{"compound": "HfZrS₂Te₂", "system": "neutral V_Te defect (next to 2 Hf and 1 Zr) in a sheet, 36-atom cell", "method": "r²SCAN", "thickness between the outermost atoms [angstrom]": 3.718, "mean radial displacement of the defect's first coordination shell (positive outward) [angstrom]": 0.386, "maximum host-atom displacement Δr_max [angstrom]": 0.423}
{"compound": "Ta₂Mo₃S₁₀", "system": "neutral S_Mo defect (site 3 of 3) in a sheet, 30-atom cell", "method": "r²SCAN", "thickness between the outermost atoms [angstrom]": 3.346, "mean radial displacement of the defect's first coordination shell (positive outward) [angstrom]": 0.133, "maximum host-atom displacement Δr_max [angstrom]": 0.257}
{"compound": "TiSbSe₄", "system": "neutral V_Se defect (next to 2 Sb and 1 Ti) in a sheet, 36-atom cell", "method": "GGA-PBEsol", "thickness between the outermost atoms [angstrom]": 3.510, "mean radial displacement of the defect's first coordination shell (positive outward) [angstrom]": 0.112, "maximum host-atom displacement Δr_max [angstrom]": 0.529}
{"compound": "Cs₄KH₅", "system": "(112̄0) thin film, about 9 Å thick (on the ordered crystal's own axes), with Tl for the outermost Cs", "method": "GGA-PBEsol", "thickness between the outermost atoms [angstrom]": 6.474, "nearest-neighbor distance between a substituted site and the rest of the film [angstrom]": 1.978}
{"compound": "GeTiTe₃", "system": "neutral V_Te defect in a sheet, 30-atom cell", "method": "r²SCAN", "thickness between the outermost atoms [angstrom]": 3.780, "mean radial displacement of the defect's first coordination shell (positive outward) [angstrom]": 0.066, "maximum host-atom displacement Δr_max [angstrom]": 0.688}
{"compound": "LiCN₄H₂O", "space_group": "P1̄", "system": "atomically thin sheet, 1 layer", "method": "HSE06+D3", "thickness between the outermost atoms [angstrom]": 6.929, "a [angstrom]": 3.390, "lattice constant b [angstrom]": 7.253}
{"compound": "TaSe₂H", "space_group": "R3m", "system": "atomically thin sheet, 1 layer", "method": "HSE06+D3", "thickness between the outermost atoms [angstrom]": 3.480, "a [angstrom]": 3.401}
{"compound": "HfSn2S3Se3", "system": "neutral S vacancy (next to 1 Hf and 2 Sn) in a sheet, 27-atom cell", "method": "r²SCAN", "thickness between the outermost atoms [angstrom]": 3.325, "mean radial displacement of the defect's first coordination shell (positive outward) [angstrom]": 0.325, "maximum host-atom displacement Δr_max [angstrom]": 0.440}